DFT results

With HSE06, we obtain for a nitrogen–titanium defect pair (NO–TiIn) in c-In2O3 (charge +3, spin 1/2, on the In site with 6 O at a mean 2.19 Å, about C1 symmetry, nucleus: In with 5 O at 2.12 to 2.17 Å and 1 N at 2.52 Å, 2.52 Å from the atom with the most spin) an indium-115 quadrupole coupling constant eQV_zz/h of 190 MHz, a quadrupolar asymmetry parameter ηQ of 0.38, an atomic spin population (Voronoi partitioning) of 0.011 electrons, a Ns↑ − Ns↓ in the atom's PAW sphere of -0.001 electrons, a local p-channel spin population (PAW-sphere projection) of 0.003 electrons and a Nd↑ − Nd↓ in the atom's PAW sphere of 0.005 electrons. Calculations on a tungsten–vacancy defect pair (WIn–VZn) in monoclinic GaInO4Zn (P2/m, monoclinic) (Ga and Zn ordered in rows, charge 0, spin 1/2, on the In site with 6 O at a mean 2.19 Å, about C1 symmetry, nucleus: In with 6 O at 2.14 to 2.24 Å, 3.34 Å from the atom with the most spin) with DD-PBE0 on HSE06 geometries (remark: sensitive to the k-mesh) yield an indium-115 quadrupole coupling constant eQV_zz/h of 197 MHz and an atomic spin population (Voronoi partitioning) of 0.011 electrons.